WC run on C54-TiSi₂, +2% biaxial strain parallel to (001) finished: density of states within about 0.2 eV of the Fermi level = 0.352 states/eV per atom
SCAN run on orthorhombic BeZnSeTe (space group Pmm2), +3.6% biaxial strain parallel to (100) finished: computed smallest direct gap = 1.337 eV
PBE0@PBE run on Mo4S4SeTe3 (space group Pm), +1% biaxial strain in the (001) plane finished: computed smallest direct gap = 2.188 eV
DFT-r2SCAN run on monoclinic TaNbO₅ (space group C2/m), under uniaxial strain of -3.6% in the [010] direction finished: longest distance from Ta to its first shell of neighbours = 2.124 Å, mean transverse strain = 0.585 %
SevenNet-0+D3(BJ) (machine-learned potential) run on orthorhombic Lu₂InN₃ (space group Immm) (remark: without LO-TO splitting) finished: highest zone-center phonon = 513 cm⁻¹
DFT-PBEsol run on orthorhombic MgCd₂ZnO₄ (space group Amm2) finished: computed smallest direct gap = 0.360 eV
CHGNet 0.3.0 (machine-learned potential) run on TiSO5 (space group Pnma), -1% uniaxial strain along [010] finished: energy relative to the unstrained cell = 0.428 meV/atom, uniaxial stress, positive in tension = -0.979 GPa
PBE+U run on orthorhombic RbPdFeF₅ (space group Imma) finished: magnetic moment = 0.00 μB per atom
DFT-PBE run on AuCu2Sn (space group Ama2) finished: computed band gap = 0.00 eV
DFT-PBEsol run on cubic PbGe (space group F4̄3m) (remark: without LO-TO splitting) finished: highest zone-center phonon = 180 cm⁻¹
PET-OMat-S (machine-learned potential) run on rhombohedral Ta₄MoC₅ (space group R3̄m) finished: shear modulus (Hill average) = 175.2 GPa, Young's modulus (Hill average) = 444.2 GPa, elastic constant C11 = 537.1 GPa, elastic constant C12 = 190.7 GPa, elastic constant C13 = 228.5 GPa, elastic constant C33 = 496.5 GPa
DFT-PBEsol run on L21 Ni₂MnSb finished: magnetic moment = 0.97 μB per atom; vs measured: saturation moment per atom = 0.825 μB